First-principles data

According to r2SCAN+rVV10//rev-vdW-DF2, cyclo[CH2CH2CH2CHCH] adsorbed on Si-terminated C49-TiSi2(021) (axes a < c < b) (remark: the same calculation in rev-vdW-DF2 missed its lab check) has an E_ad (negative = bound) of -1.45 eV and an E_f (vs. CH4(g), H2(g)) of 3.98 eV.